Computed values

## AlN, nitrogen-yttrium pair (N_i–Y_Al), charge +1, spin 1, about C1 symmetry, nucleus: N with 1 N at 1.25 Å, 2 Al at 1.81 to 2.30 Å and 1 Y at 2.31 Å, part of the defect and with the most spin
DD-PBE0 on HSE06 geometries results
isotropic ¹⁴N hfcc: 14.8 MHz
¹⁴N anisotropic hyperfine constant b (A∥ = a + 2b): -13.1 MHz
e²Qq/h (¹⁴N): -0.65 MHz
atomic spin population (Voronoi partitioning): 0.938 electrons

## wurtzite GaN in P63mc, Zn on Ga's site next to a vacancy of Ga, charge -1, spin 3/2, about C1 symmetry, nucleus: N with 3 Ga at 1.93 Å, 3.54 Å from the atom with the most spin
PBEsol on HSE06 geometries results
isotropic ¹⁴N hfcc: 7.74 MHz
¹⁴N anisotropic hyperfine constant b (A∥ = a + 2b): 9.18 MHz
e²Qq/h (¹⁴N): 2.17 MHz
atomic spin population (Voronoi partitioning): 0.614 electrons

## beta-Si3N4 in P63/m, interstitial Ag, charge 0, spin 1/2, about C3h symmetry, nucleus: N with 3 Si at 1.74 to 1.75 Å, 2.86 Å from the atom with the most spin, mean of 6 alike
PBEsol on HSE06 geometries results
isotropic ¹⁴N hfcc: 7.63 MHz
¹⁴N anisotropic hyperfine constant b (A∥ = a + 2b): 1.18 MHz
e²Qq/h (¹⁴N): -2.12 MHz
atomic spin population (Voronoi partitioning): 0.033 electrons

## h-BN, silicon-silicon pair (Si_B–Si_B), at the measured lattice, charge +1, spin 1/2, about C1 symmetry, nucleus: N with 3 B at 1.44 to 1.45 Å, 3.77 Å from the atom with the most spin
DD-PBE0 on HSE06 geometries results
isotropic ¹⁴N hfcc: 1.94 MHz
¹⁴N anisotropic hyperfine constant b (A∥ = a + 2b): 0.39 MHz
e²Qq/h (¹⁴N): -0.07 MHz
atomic spin population (Voronoi partitioning): 0.010 electrons